Crystal  Space group  System  Method  Remark  Result  experiment
VAu  P4/nmm  -  DFT-PBEsol  without LO-TO splitting  top optical phonon 223 cm-1  -
TiMoN  P4/nmm  -  DFT-r2SCAN  -  density 7.410 g/cm³; mean distance to the nearest neighbour 2.074 Å; lattice constant a 3.053 Å; lattice constant c 7.590 Å; mean distance from the Ti site to its 5 nearest neighbours 2.140 Å  -
Rb₃TlCl₄  I4/mmm  +3% isotropic strain within the (100) plane  DFT-PBEsol  -  volume 36 Å³/atom  -
BaMg₂As₂  I4/mmm  -  vdW-DF-C09  -  calculated smallest direct gap 1.162 eV  -
SrCa2Ga4  Immm  +2.4% biaxial strain in the (001) plane  DFT-r2SCAN  -  lattice constant a 4.350 Å; lattice constant b 4.736 Å; lattice constant c 18.32 Å; density 3.932 g/cm³; mean distance to the nearest neighbour 2.846 Å; strain normal to the (001) plane -1.611 %  -
2H-BaNiO3  P63/mmc  -3% uniaxial strain along [0001], other dimensions held  HISS+SOC  -  calculated smallest direct gap 3.873 eV; energy relative to the unstrained cell 12.06 meV/atom; uniaxial stress, positive in tension -10.18 GPa  -
PtZnAgSb  F4̄3m  -  DFT-HSE06  -  calculated band gap 0.0 eV  -
Si₂GeSn  Fmm2  -  DFT-r2SCAN  -  longest distance from Sn to its first shell of neighbours 2.626 Å  -
YLu₂Cd₃  P3̄m1  -  PET-OMat-S (machine-learned potential)  -  shear modulus (Hill average) 29.02 GPa; Young's modulus (Hill average) 74.61 GPa; highest zone-centre vibration of the computed cell 136.1 cm⁻¹; energy of mixing from YCd and LuCd in the Pm-3m structure 0.835 meV/atom; Poisson's ratio (Hill average) 0.286; longitudinal speed of sound in a polycrystal 3.375 km/s  -
BaPdAs₂  Cmcm  keeping the BaPdSb₂ lattice  DFT-HSE06  -  calculated band gap 0.0 eV  -
α-germanium monotelluride  R3m  sheared by +2.25% between the [0001] and [11̄00] axes  DFT-HSE06  -  calculated smallest direct gap 1.024 eV; energy relative to the unstrained cell 1.400 meV/atom; shear stress 0.687 GPa  -
Cs4Cu4Te3Se  Cm  -1.5% uniaxial strain along [100]  PET-OMAD-S (machine-learned potential)  -  volume 39 Å³/atom  -
BaSe₂S  P4̄2₁m  uniaxial strain ε = -3% along [100]  PBEsol+D3  -  calculated band gap 0.7 eV  -
lead(II) metavanadate (PbV₂O₆)  C2/m  -  DFT-PBEsol  -  density 4.768 g/cm³; mean distance to the nearest neighbour 1.797 Å; lattice constant a 10.70 Å; lattice constant b 3.660 Å; lattice constant c 7.359 Å; β of the conventional cell 101.8 °  PbV2O6 (Pnma): density = 5.88 g/cm³
Ag₄In₃GaO₈  P3̄m1  -  DFT-PBEsol  without LO-TO splitting  top optical phonon 647 cm-1  -
Pd8Zn  I4/mmm  -  DFT-r2SCAN  without LO-TO splitting  top optical phonon 207 cm-1  -
magnesium selenide (MgSe)  R3m  +3% [11̄00] uniaxial strain, lateral dimensions fixed  DFT-PBEsol  without LO-TO splitting  top optical phonon 296 cm-1  -
Y4GaN5  Immm  -  DFT-r2SCAN  -  hole mass (harmonic mean over directions) 0.454 m_e  -
CaInAlGe₂  P3m1  keeping the SrInAlGe₂ lattice  DFT-HSE06  -  density of states within about 0.2 eV of the Fermi level 0.055 states/eV per atom  -
Ru₄NiPdAl₄  Amm2  uniaxial strain ε = -0.5% along [001]  MACE-MPA-0 (machine-learned potential)  -  energy relative to the unstrained cell 0.143 meV/atom; uniaxial stress, positive in tension -0.690 GPa  -
InGa3P2Sb2  P3m1  +3% biaxial strain in the (0001) plane  rMS-RPBEl  -  density of states within about 0.2 eV of the Fermi level 0.043 states/eV per atom  -
Sr₂CuInO₃S  P4/nmm  -  vdW-DF3-opt1  -  volume 16 Å³/atom  -
Sr₄BiMoH₄  Cmmm  -  DFT-PBEsol  doubtful: the cell and its end members may not have kept one structure  energy of mixing from Sr2BiH2 and Sr2MoH2 in the I4/mmm structure -19.03 meV/atom  -
Pd₂AgSn  P4/mmm  -  vdW-DF3-opt2  doubtful  mean Fermi velocity 6.827 10⁵ m/s  -